Simulation summary

Q: What does PBEsol give for a titanium monosilicide(010) slab in Cmmm (d_slab = 10.3 Å)?
A: The mean distance to the nearest neighbour is 2.617 Å, the distance between the film's outermost nuclei is 8.368 Å and the shortest distance between two atoms is 2.616 Å.

Task: estimate the PBEsol result for the (100) surface of Ga2SeS in Pmn21 (5.6 Å film).
Answer: mean distance to the nearest neighbour 2.332 Å, distance between the film's outermost nuclei 4.163 Å and shortest distance between two atoms 2.215 Å

Task: estimate the PBEsol result for a Bi2SeTe(11-20) slab in R-3m (d_slab = 9.4 Å).
Answer: mean distance to the nearest neighbour 2.892 Å, distance between the film's outermost nuclei 7.072 Å and shortest distance between two atoms 2.777 Å

Task: estimate the PBE result for the (11-20) surface of Hg2Zn2Se2TeS in R3m (6.4 Å film).
Answer: mean distance to the nearest neighbour 2.477 Å, distance between the film's outermost nuclei 4.780 Å and shortest distance between two atoms 2.322 Å

Task: estimate the PBE result for a carborundum(010) slab in Cm (d_slab = 5.6 Å).
Answer: mean distance to the nearest neighbour 1.688 Å, distance between the film's outermost nuclei 4.657 Å and shortest distance between two atoms 1.412 Å

Q: What does PBEsol give for an AgAl3Cu(11-20) slab in P3m1 (d_slab = 8.4 Å)?
A: The mean distance to the nearest neighbour is 2.528 Å, the distance between the film's outermost nuclei is 6.718 Å and the shortest distance between two atoms is 2.452 Å.

Q: What does PBE give for the (110) surface of CoPtNiAl3 in C2/m (14.6 Å film)?
A: The mean distance to the nearest neighbour is 2.463 Å, the distance between the film's outermost nuclei is 13.29 Å and the shortest distance between two atoms is 2.338 Å.

Task: estimate the PBEsol result for an AsNiP(010) slab in Pca2_1 (d_slab = 11.1 Å).
Answer: mean distance to the nearest neighbour 2.233 Å, distance between the film's outermost nuclei 9.149 Å and shortest distance between two atoms 2.177 Å

Task: estimate the PBE+D3(BJ) result for a sheet of WMoSe4 in Cm (1 layer).
Answer: mean distance to the nearest neighbour 2.532 Å, height between the outermost atoms 3.362 Å, lattice constant a 3.282 Å and lattice constant b 5.687 Å

Q: What does PBEsol give for a CeCo2Si2(100) slab in I4/mmm (d_slab = 3.9 Å)?
A: The mean distance to the nearest neighbour is 2.206 Å, the distance between the film's outermost nuclei is 2.660 Å and the shortest distance between two atoms is 2.203 Å.

Task: estimate the r2SCAN+D3(BJ) result for a two-dimensional crystal of BiSbSeTe2 in P2/m (2-layer-thick film).
Answer: mean distance to the nearest neighbour 2.998 Å, height between the outermost atoms 17.42 Å and mean spacing of the layers 10.25 Å

Q: What does PBE give for a ZB indium monophosphide(110) slab (d_slab = 16.9 Å)?
A: The mean distance to the nearest neighbour is 2.559 Å, the distance between the film's outermost nuclei is 15.20 Å and the shortest distance between two atoms is 2.536 Å.

Q: What does PBE give for a 4H-zinc monosulfide(11-20) slab in P6_3mc (d_slab = 9.6 Å)?
A: The mean distance to the nearest neighbour is 2.308 Å, the distance between the film's outermost nuclei is 7.982 Å and the shortest distance between two atoms is 2.261 Å.

Q: What does LDA give for a (10-10)-oriented film of aluminium arsenide (thickness ≈ 14 Å, Sb substituted for the outermost As)?
A: The mean distance to the nearest neighbour is 2.449 Å, the height between the outermost atoms is 12.60 Å and the distance from a replaced site to the nearest atom of the rest of the film is 2.537 Å.

Q: What does PBEsol give for the (11-20) surface of Ni2GaAl2 in P3m1 (8.0 Å film)?
A: The mean distance to the nearest neighbour is 2.390 Å, the distance between the film's outermost nuclei is 6.123 Å and the shortest distance between two atoms is 2.353 Å.

Task: estimate the PBEsol result for a (110)-oriented film of CoFe (thickness ≈ 8 Å, Ti substituted for the outermost Fe).
Answer: mean distance to the nearest neighbour 2.386 Å, height between the outermost atoms 6.392 Å and distance from a replaced site to the nearest atom of the rest of the film 2.455 Å

Task: estimate the PBE result for an Ag3Pd(100) slab in Pnnm (d_slab = 10.0 Å).
Answer: mean distance to the nearest neighbour 2.836 Å, distance between the film's outermost nuclei 8.915 Å and shortest distance between two atoms 2.812 Å

Task: estimate the r²SCAN result for a dipotassium telluride(111) slab in Fm-3m (d_slab = 19.0 Å).
Answer: mean distance to the nearest neighbour 3.533 Å, distance between the film's outermost nuclei 16.44 Å and shortest distance between two atoms 3.516 Å

Task: estimate the PBEsol result for a tetragonal hafnium(IV) oxide(100) slab (d_slab = 5.3 Å) (remark: doubtful).
Answer: mean distance to the nearest neighbour 2.088 Å and shortest distance between two atoms 2.042 Å

Task: estimate the PBE result for a BiLa4Sb(100) slab in I4mm (d_slab = 9.4 Å).
Answer: mean distance to the nearest neighbour 3.294 Å, distance between the film's outermost nuclei 7.589 Å and shortest distance between two atoms 3.233 Å

Task: estimate the PBEsol result for the (11-20) surface of Zn2SeTe in P3m1 (8.3 Å film).
Answer: mean distance to the nearest neighbour 2.446 Å, distance between the film's outermost nuclei 6.940 Å and shortest distance between two atoms 2.371 Å

Q: What does PBEsol give for the (100) surface of PdNiSi2 in Pmn21 (8.5 Å film)?
A: The mean distance to the nearest neighbour is 2.293 Å, the distance between the film's outermost nuclei is 6.698 Å and the shortest distance between two atoms is 2.209 Å.

Q: What does PBEsol give for the (111) surface of L12 Pd3Fe in Pm-3m (8.8 Å film)?
A: The mean distance to the nearest neighbour is 2.604 Å, the distance between the film's outermost nuclei is 6.641 Å and the shortest distance between two atoms is 2.595 Å.

Q: What does PBEsol give for an AsIn2N(11-20) slab in R3m (d_slab = 5.8 Å)?
A: The mean distance to the nearest neighbour is 2.244 Å, the distance between the film's outermost nuclei is 4.854 Å and the shortest distance between two atoms is 2.077 Å.